With LDA, we obtain for the (100) surface of FeB-type HfSi (Pnma) (10.2 Å film) a density of states within about 0.2 eV of the Fermi level of 0.497 states/eV per atom.
With PBE, we obtain for the (001) surface of Ni (Fm-3m) (6.9 Å film) a density of states within about 0.2 eV of the Fermi level of 1.763 states/eV per atom, a spin polarisation near the Fermi level of -82.68 % and a largest spin moment on one atom of 0.760 μB.
Calculations on a (010)-oriented surface of PdPtSi2 (#26) (18.3 Å film) with PBE yield a density of states within about 0.2 eV of the Fermi level of 0.422 states/eV per atom.
With PBEsol, we obtain for europium telluride (EuTe) (#225) (remark: doubtful) a density of states within about 0.2 eV of the Fermi level of 0.731 states/eV per atom and a spin polarisation near the Fermi level of 83.32 %.
Calculations on a (110)-oriented surface of AlCoMnSi (#216) (4.0 Å film) with PBE (remark: doubtful) yield a density of states within about 0.2 eV of the Fermi level of 1.939 states/eV per atom.
With r²SCAN, we obtain for a (111)-oriented surface of iron (Fe) (#225) (3.9 Å film) (remark: doubtful) a density of states within about 0.2 eV of the Fermi level of 1.868 states/eV per atom.
With r²SCAN, we obtain for a (111)-oriented slab of molybdenum (Mo) (about 10 Å thick) a density of states within about 0.2 eV of the Fermi level of 0.697 states/eV per atom.
Calculations on a (001)-oriented surface of GaFeMnAs (#4) (9.4 Å film) with PBEsol (remark: doubtful) yield a density of states within about 0.2 eV of the Fermi level of 0.638 states/eV per atom, a spin polarisation near the Fermi level of 2.44 % and a largest spin moment on one atom of 2.571 μB.
Calculations on a (11-20)-oriented slab of HfSe (about 9 Å thick) with LDA+SOC yield a density of states within about 0.2 eV of the Fermi level of 0.653 states/eV per atom.
With PW91, we obtain for Bi2GaIn (#137) (remark: doubtful) a density of states within about 0.2 eV of the Fermi level of 0.256 states/eV per atom.
Calculations on a (110)-oriented surface of B2 CdCa (16.0 Å film) with RPBE (remark: doubtful) yield a density of states within about 0.2 eV of the Fermi level of 0.655 states/eV per atom.
Calculations on a (001)-oriented surface of Co2Fe (#139) (21.3 Å film) with PBE yield a density of states within about 0.2 eV of the Fermi level of 1.010 states/eV per atom, a spin polarisation near the Fermi level of -57.83 % and a largest spin moment on one atom of 2.481 μB.
Calculations on NiAs-type platinum monobismuthide with PBE (remark: doubtful) yield a density of states within about 0.2 eV of the Fermi level of 0.474 states/eV per atom.
Calculations on a (100)-oriented surface of TaW (#65) (12.8 Å film) with PBEsol yield a density of states within about 0.2 eV of the Fermi level of 0.985 states/eV per atom.
Calculations on a (110)-oriented surface of AlCuTi2 (#47) (7.0 Å film) with PBEsol yield a density of states within about 0.2 eV of the Fermi level of 1.179 states/eV per atom.
Calculations on a (11-20)-oriented surface of PbTaSe2 (#187) (3.5 Å film) with PBE (remark: doubtful) yield a density of states within about 0.2 eV of the Fermi level of 0.596 states/eV per atom.
Calculations on a (110)-oriented surface of Ag2ScLi2 (#12) (3.5 Å film) with PBEsol yield a density of states within about 0.2 eV of the Fermi level of 0.776 states/eV per atom.
Calculations on the (11-20) surface of hcp Pt (P63/mmc) (5.5 Å film) with PBE yield a density of states within about 0.2 eV of the Fermi level of 1.833 states/eV per atom.
Calculations on a (100)-oriented surface of Pd2CaAs2 (#139) (6.5 Å film) with PBE (remark: doubtful) yield a density of states within about 0.2 eV of the Fermi level of 0.416 states/eV per atom.
With PBEsol, we obtain for PbYPS (#123) a density of states within about 0.2 eV of the Fermi level of 0.059 states/eV per atom.
With PBEsol, we obtain for a (110)-oriented surface of NiFe2Ru (#123) (4.2 Å film) a density of states within about 0.2 eV of the Fermi level of 1.429 states/eV per atom, a spin polarisation near the Fermi level of -15.30 % and a largest spin moment on one atom of 2.620 μB.
With PBE, we obtain for HgPt2Fe (#123) a density of states within about 0.2 eV of the Fermi level of 0.632 states/eV per atom, a mean Fermi velocity of 4.588 10⁵ m/s, a spin polarisation near the Fermi level of -52.05 %, a shear modulus (Hill average) of 41.83 GPa, a Young's modulus (Hill average) of 115.4 GPa and an elastic constant C11 of 245.7 GPa.
Calculations on a (311)-oriented slab of gold (Au) (about 9 Å thick, with Pt for the outermost Au) with rev-vdW-DF2 yield a density of states within about 0.2 eV of the Fermi level of 0.578 states/eV per atom.
With RPBE, we obtain for NiZrGe2 (#31) a density of states within about 0.2 eV of the Fermi level of 0.393 states/eV per atom.
With PBE, we obtain for SnNiAs2 (#160) a density of states within about 0.2 eV of the Fermi level of 0.629 states/eV per atom and a mean Fermi velocity of 5.135 10⁵ m/s.
With PBEsol, we obtain for NaYBi (I4/mmm) a density of states within about 0.2 eV of the Fermi level of 0.640 states/eV per atom.
With vdW-DF-cx, we obtain for a (100)-oriented surface of CrNbN (#129) (6.0 Å film) a density of states within about 0.2 eV of the Fermi level of 0.816 states/eV per atom.
With revPBE, we obtain for Ir3V (#221) a density of states within about 0.2 eV of the Fermi level of 0.550 states/eV per atom and a mean Fermi velocity of 4.701 10⁵ m/s.
With PBEsol, we obtain for a (110)-oriented surface of LaAg2Mg (#225) (7.6 Å film) a density of states within about 0.2 eV of the Fermi level of 0.693 states/eV per atom.
Calculations on a (10-10)-oriented surface of hcp silver (7.4 Å film) with PBE yield a density of states within about 0.2 eV of the Fermi level of 0.296 states/eV per atom.
With r²SCAN, we obtain for a (111)-oriented slab of ruthenium (Ru) (about 11 Å thick, with Cu for the outermost Ru) a density of states within about 0.2 eV of the Fermi level of 0.874 states/eV per atom.
Calculations on a (10-10)-oriented surface of ε-tantalum nitride (#189) (16.5 Å film) with PBE yield a density of states within about 0.2 eV of the Fermi level of 0.241 states/eV per atom.